crystal & symmetry & system & theory & remark & result \\
\hline
CuCd2GaS4 & I-42m, no. 121 & - & GGA-PBE & - & lattice constant a 5.611 Å; lattice constant c 11.39 Å; density 4.504 g/cm³; mean distance to the nearest neighbour 2.390 Å; shortest distance from S to its first shell of neighbours 2.333 Å; longest distance from S to its first shell of neighbours 2.550 Å \\
SrPbHf2O6 & P4/mmm, no. 123 & - & SevenNet-0 (machine-learned potential) & without LO-TO splitting & top optical phonon 760 cm-1 \\
Ga7AlP3As5 & Cm & -1.6% biaxial strain in the (001) plane & GGA-PBEsol & - & volume 21.3 Å³/atom \\
WMoS4 & P-6m2, no. 187 & -3% biaxial strain in the (0001) plane & GFN1-xTB (tight binding) & doubtful: it relaxed to a cell whose proportions differ from the given one's by over 8% & volume 16.4 Å³/atom \\
Pt3TeS2Se3 & - & sheet, +1% biaxial strain in its plane & rSCAN & - & calculated smallest direct gap 1.609 eV \\
Sr2TiMnO6 & Fm-3m, no. 225 & - & HSE & not the ground state & net moment 0.30 μB/atom \\
Al4P2AsSb & Pmm2 & -1.5% uniaxial strain along [001] & GGA-PBEsol & without LO-TO splitting & top optical phonon 402 cm-1 \\
Sr2BiNbO6 & Pmm2, no. 25 & - & GGA-PBEsol & - & density 5.717 g/cm³; mean distance to the nearest neighbour 2.084 Å; lattice constant a 3.977 Å; lattice constant b 7.819 Å; lattice constant c 5.353 Å; mean distance from the Sr site to its 8 nearest neighbours 2.758 Å \\
WMo3S8 & Imm2, no. 44 & - & rSCAN & doubtful: it includes the strain energy of another functional's geometry & energy of formation -0.97 eV/atom \\
W3Co3Ge2Si & P-62m & on the lattice of Ti3Co3Ge2Si & GGA-PBEsol & - & density of states within about 0.2 eV of the Fermi level 1.203 states/eV per atom \\
TaWTe4 & - & two-dimensional structure, +1.5% biaxial strain in its plane & GGA-PBE & - & work function 4.90 eV \\
Hf2S2SeTe & - & two-dimensional structure, +2.4% biaxial strain in its plane & GGA-PBEsol & - & ionization energy 5.03 eV \\
WSeTe & - & sheet, +3% biaxial strain in its plane & HSE06@PBE & doubtful & electron affinity 3.38 eV \\
CoAuIn2 & Cmmm, no. 65 & - & r2SCAN+rVV10 & doubtful & net moment 0.38 μB/atom \\
tin disulfide (SnS2) & - & two-dimensional structure, on the lattice of PtS2 & GGA-PBE & - & electron affinity 5.04 eV \\
CuCa2GaSe4 & I-42m, no. 121 & - & GGA-PBE & - & mean electron mass 0.19 m_e \\
NbWS2Te2 & - & two-dimensional structure & rVV10 & - & density of states within about 0.2 eV of the Fermi level 0.685 states/eV per atom \\
SnPtS2Se2 & P3m1 & - & MACE-MPA-0 (machine-learned potential) & doubtful: it includes the strain energy of another functional's geometry & energy of formation -0.33 eV/atom \\
Co3Au3Sn2 & P-6m2 & - & GGA-PBE & - & net moment 0.41 μB/atom \\
TaHfN & P4/nmm, no. 129 & - & GGA-PBE & - & energy of formation -0.73 eV/atom \\
MoSiC2 & P3m1, no. 156 & at 4 GPa & GGA-PBEsol & - & density of states within about 0.2 eV of the Fermi level 0.416 states/eV per atom \\
KH2PO3S & Cm, no. 8 & +1% biaxial strain in the (100) plane & GGA-PBEsol & - & energy relative to the unstrained cell 0.162 meV/atom; mean in-plane stress, positive in tension 0.389 GPa \\
AlTaS4 & I4_1md, no. 109 & - & r²SCAN & - & energy of formation -1.01 eV/atom \\
anti-Ruddlesden–Popper Ca4As2O & I4/mmm & - & GGA-PBEsol & - & mean electron mass 0.26 m_e \\